First-principles data

r2SCAN predicts that NiPdSi2 (space group P21/m) has an rms vibrational amplitude of Ni in the a direction at 298 K of 0.065 Å, a u_rms(Ni) along b at 298 K of 0.084 Å, an rms thermal displacement of Ni atoms parallel to c at 298 K of 0.072 Å, an rms vibrational amplitude of Pd in the a direction at 298 K of 0.065 Å, a u_rms(Pd) along b at 298 K of 0.078 Å and an rms thermal displacement of Pd atoms parallel to c at 298 K of 0.064 Å.